gas-phase ligand-exchange reaction SiHCl3 + AlCl3 → SiCl4 + AlHCl2 / ωB97X-D3(BJ) / activation entropy at 298 K and 1 bar (from separated reactants, singlet path) -167.6 J/(mol K) / zero-point contribution to the activation enthalpy (from separated reactants, singlet path) 3.3 kJ/mol
gas-phase oxidative addition of H2O to RhCl(PF3)2 to form RhH(OH)Cl(PF3)2 / ωB97X-D3(BJ) / activation entropy at 298 K and 1 bar (from separated reactants, singlet path) -154.1 J/(mol K) / zero-point contribution to the activation enthalpy (from separated reactants, singlet path) -1.3 kJ/mol
gas-phase ligand-exchange reaction ZrCl4 + SiH(CH3)3 → ZrHCl3 + SiCl(CH3)3 / ωB97X-D3(BJ) / activation entropy at 298 K and 1 bar (from separated reactants, singlet path) -161.7 J/(mol K) / zero-point contribution to the activation enthalpy (from separated reactants, singlet path) 3.5 kJ/mol
oxygen atom transfer between WO2Cl2 and CO to give WOCl2 and CO2 in the gas phase / ωB97X-D3(BJ) / activation entropy at 298 K and 1 bar (from separated reactants, triplet path) -124.9 J/(mol K) / zero-point contribution to the activation enthalpy (from separated reactants, triplet path) 0.9 kJ/mol
the gas-phase protolysis TaCl5 + HCOOH → Ta(HCOO)Cl4 + HCl / ωB97X-D3(BJ) / activation entropy at 298 K and 1 bar (from separated reactants, singlet path) -141.4 J/(mol K) / zero-point contribution to the activation enthalpy (from separated reactants, singlet path) -7.9 kJ/mol
gas-phase ligand-exchange reaction MoCl5 + SiH(CH3)3 → MoHCl4 + SiCl(CH3)3 / ωB97X-D3(BJ) / activation entropy at 298 K and 1 bar (from separated reactants, doublet path) -173.2 J/(mol K) / zero-point contribution to the activation enthalpy (from separated reactants, doublet path) 4.1 kJ/mol
the gas-phase silylation SiHCl3 + Si2Cl6 → SiHCl2SiCl3 + SiCl4 / ωB97X-D3(BJ) / activation entropy at 298 K and 1 bar (from separated reactants, singlet path) -185.0 J/(mol K) / zero-point contribution to the activation enthalpy (from separated reactants, singlet path) 0.8 kJ/mol
gas-phase conversion of Si(CH3)4 to Si(CH3)3(OCHO) via protonolysis by HCOOH with release of CH4 / ωB97X-D3(BJ) / activation entropy at 298 K and 1 bar (from separated reactants, singlet path) -163.2 J/(mol K) / zero-point contribution to the activation enthalpy (from separated reactants, singlet path) -2.9 kJ/mol
the gas-phase ligand exchange SiH2Cl2 + SiH3N(CH3)2 → SiHCl2N(CH3)2 + SiH4 / ωB97X-D3(BJ) / activation entropy at 298 K and 1 bar (from separated reactants, singlet path) -195.9 J/(mol K) / zero-point contribution to the activation enthalpy (from separated reactants, singlet path) 7.7 kJ/mol
reaction of TiF4 with SiH2Cl2 to form Ti(SiHCl2)F3 and HF in the gas phase / ωB97X-D3(BJ) / activation entropy at 298 K and 1 bar (from separated reactants, singlet path) -143.2 J/(mol K) / zero-point contribution to the activation enthalpy (from separated reactants, singlet path) -3.7 kJ/mol
reaction of MoO2Cl2 with SiHCl3 to form MoO2(SiCl3)Cl and HCl in the gas phase / ωB97X-D3(BJ) / activation entropy at 298 K and 1 bar (from separated reactants, singlet path) -156.8 J/(mol K) / zero-point contribution to the activation enthalpy (from separated reactants, singlet path) -7.1 kJ/mol
the gas-phase ligand exchange SiH3N(CH3)2 + AlH3 → SiH4 + AlH2(N(CH3)2) / ωB97X-D3(BJ) / activation entropy at 298 K and 1 bar (from separated reactants, singlet path) -170.1 J/(mol K) / zero-point contribution to the activation enthalpy (from separated reactants, singlet path) 14.5 kJ/mol
gas-phase protolysis CoCp(CO)2 + HCOOH → Co(HCOO)(CO)2 + CpH / ωB97X-D3(BJ) / activation entropy at 298 K and 1 bar (from separated reactants, singlet path) -169.9 J/(mol K) / zero-point contribution to the activation enthalpy (from separated reactants, singlet path) -12.5 kJ/mol
Ga(CH3)3 + SiH3N(CH3)2 → Ga(N(CH3)2)(CH3)2 + SiH3CH3 (ligand exchange, gas phase) / ωB97X-D3(BJ) / activation entropy at 298 K and 1 bar (from separated reactants, singlet path) -212.2 J/(mol K) / zero-point contribution to the activation enthalpy (from separated reactants, singlet path) 12.0 kJ/mol
gas-phase reaction MoOCl4 + Si(OCH3)(OSiH3)3 → MoO(CH3O)Cl3 + SiCl(OSiH3)3, second reactant: a molecular model of a methoxy group; surface modeled: silica / ωB97X-D3(BJ) / activation entropy at 298 K and 1 bar (from separated reactants, singlet path) -239.1 J/(mol K) / zero-point contribution to the activation enthalpy (from separated reactants, singlet path) 6.2 kJ/mol
the gas-phase reaction C6H5NH2 + cyclo[CH2SiH2CH2SiH2] → C6H5NHSiH2CH2SiH2CH3, second reactant: a molecular model of a carbosilane ring of two Si; surface modeled: a low-k organosilicate / ωB97X-D3(BJ) / activation entropy at 298 K and 1 bar (from separated reactants, singlet path) -173.3 J/(mol K) / zero-point contribution to the activation enthalpy (from separated reactants, singlet path) 0.5 kJ/mol
the gas-phase oxidative addition Ru(tmm)(CO)2 + SiH2Cl2 → Ru(SiH2Cl)(tmm)Cl(CO)2, tmm: trimethylenemethane / ωB97X-D3(BJ) / activation entropy at 298 K and 1 bar (from separated reactants, singlet path) -190.3 J/(mol K) / zero-point contribution to the activation enthalpy (from separated reactants, singlet path) 5.8 kJ/mol
gas-phase ligand-exchange reaction SiH3N(CH3)2 + BCl3 → SiH2ClN(CH3)2 + BHCl2 / ωB97X-D3(BJ) / activation entropy at 298 K and 1 bar (from separated reactants, singlet path) -178.4 J/(mol K) / zero-point contribution to the activation enthalpy (from separated reactants, singlet path) 10.5 kJ/mol
gas-phase reaction MoOCl4 + HOSiH2OSiH2OH → MoO(OSiH2OSiH2OH)Cl3 + HCl, second reactant: a molecular model of a pair of neighbouring silanols; surface modeled: silica / ωB97X-D3(BJ) / activation entropy at 298 K and 1 bar (from separated reactants, singlet path) -194.7 J/(mol K) / zero-point contribution to the activation enthalpy (from separated reactants, singlet path) -8.2 kJ/mol
vapor-phase conversion of WF6 to W(N(CH3)2)F5 by protonolysis with HN(CH3)2 (byproduct HF) / ωB97X-D3(BJ) / activation entropy at 298 K and 1 bar (from separated reactants, singlet path) -162.0 J/(mol K) / zero-point contribution to the activation enthalpy (from separated reactants, singlet path) 1.1 kJ/mol
gas-phase addition pathway from WO2Cl2 + SiH4 to WH(O)(SiH3O)Cl2 / ωB97X-D3(BJ) / activation entropy at 298 K and 1 bar (from separated reactants, singlet path) -143.5 J/(mol K) / zero-point contribution to the activation enthalpy (from separated reactants, singlet path) 7.9 kJ/mol
gas-phase reaction MoCl5 + SiH(OSiH3)3 → MoHCl4 + SiCl(OSiH3)3, second reactant: a molecular model of a hydride; surface modeled: silica / ωB97X-D3(BJ) / activation entropy at 298 K and 1 bar (from separated reactants, doublet path) -206.8 J/(mol K) / zero-point contribution to the activation enthalpy (from separated reactants, doublet path) 4.3 kJ/mol
gas-phase abstraction pathway from Al(C2H5)3 + CH3 to Al(C2H4)(C2H5)2 + CH4 / ωB97X-D3(BJ) / activation entropy at 298 K and 1 bar (from separated reactants, doublet path) -141.9 J/(mol K) / zero-point contribution to the activation enthalpy (from separated reactants, doublet path) -0.6 kJ/mol
gas-phase abstraction Rh(acac)3 + H → Rh(CH3C(O)CHC(CH2)O)(acac)2 + H2, acac: acetylacetonate / ωB97X-D3(BJ) / activation entropy at 298 K and 1 bar (from separated reactants, doublet path) -85.2 J/(mol K) / zero-point contribution to the activation enthalpy (from separated reactants, doublet path) -6.6 kJ/mol